Computed values

Compound; Space group; System; Method; Remark; Result
AlTi2N; P6_3/mmc; Re diffusing by the vacancy mechanism, substituting for Al, as a complex with a vacant Al site; r²SCAN; "not checked against measurements; activation energies built on it missed their lab check"; "migration energy in the (001) plane 1.24 eV; highest transition-state energy among the impurity hops, referenced to the ground-state impurity–vacancy complex 1.24 eV"
Si2N2O; Cmc21; N on O's site next to O on N's site, charge -1, spin 1/2, about C1 symmetry, nucleus: N with 3 Si at 1.73 to 1.74 Å, 2.69 Å from the atom with the most spin; PBEsol on HSE06 geometries; this charge is never the stable one; "a_iso(¹⁴N) 8.34 MHz; axial part b of the ¹⁴N hyperfine interaction (A∥ = a_iso + 2b) 2.47 MHz; quadrupolar coupling constant CQ for nitrogen-14 -1.85 MHz; site spin magnetisation (Voronoi-cell integration) 0.060 electrons"
reaction Ru(C6H6)(chd)* → Ru(cyclo[CH2CHCHCHCHCH])(C6H6)* + H* on Ru(10-15) precovered with 5.9 NH per nm²; -; 1.69 nm² cell, chd: 1,3-cyclohexadiene; optB88-vdW//rev-vdW-DF2; "the same calculation in rev-vdW-DF2 missed its lab check on clean surfaces' barriers; the barrier may be far too high, as the path may not begin at the reactant's lowest pose; the layer rearranges into a higher form than its reference, and a lower one may exist; the search may have missed a lower arrangement of the layer; DFT didn't follow the whole path; the clean surface's value is doubtful"; TS energy shift, covered minus clean surface, gas-referenced 2.29 eV
Co occupying Ni sites at the coincidence-lattice interface of NiAl(110) against Ta-terminated TaN(0001) (WC structure); -; interfacial solute density of one atom per 1.51 nm², 13:20 surface cells in coincidence at 16.1°, TaN side strained by 1.5% and -0.6%; r²SCAN; "not checked against measurements; an idealized interface, with no sites tried inside the TaN"; solute binding energy at the most stable site relative to a substitutional site in bulk NiAl, negative if bound -0.14 eV
N2 adsorbed on CH3-terminated Si(111), with one CH3 on each top Si atom; -; molecular adsorption, coverage 0.87 nm⁻²; rev-vdW-DF2//r²SCAN+rVV10; not checked against measurements; E_ads (negative for stable adsorption) -0.07 eV
tetragonal germanium oxide; -; substitutional Ir on the Ge site, energetically preferred configuration in each charge state; DD-r²SCAN; not checked against measurements; "trap level Et − Ev (1-/0) 3.43 eV; pressure coefficient of the energy separation from the VBM up to the (0/-1) level 13 meV/GPa; pressure coefficient of EC − ε(0/-1) 39 meV/GPa"
hexagonal lanthanum(III) oxide; P-3m1; substitutional N on the O site neighboring substitutional N on the O site, charge +2, spin 1, on the O site with 6 La at a mean 2.73 Å and the O site with 4 La at a mean 2.39 Å, about Cs symmetry, nucleus: La with 5 O at 2.28 to 2.66 Å and 2 N at 2.47 to 3.04 Å, 3.04 Å from the atom with the most spin, mean of 2 alike; r²SCAN on HSE06 geometries; the isotropic part lacks core polarization; "¹³⁹La Fermi contact hyperfine coupling 38.6 MHz; ¹³⁹La dipolar hyperfine term A_dip (A∥ = A_iso + 2A_dip) 7.89 MHz"
amorphous In-Ga oxide (In:Ga = 1:2); -; Ga atom (bonded to 5 O at 1.82 to 2.00 Å), defect-free, quenched sample 5; LAK on r²SCAN geometries; "such values missed their lab check; a learned potential made the glass"; nuclear quadrupole coupling constant C_Q of ⁷¹Ga -8.0 MHz